Q: What does PBEsol, quasi-harmonic to first order give for YPdPb (P-62m)?
A: The CTE ∥ c at 300 K (PBEsol) is 6.6 10⁻⁶/K.

Q: What does PBEsol, quasi-harmonic to first order give for Be2TcN3 (P63/mmc)?
A: The CTE ∥ c at 300 K (PBEsol) is 3.6 10⁻⁶/K.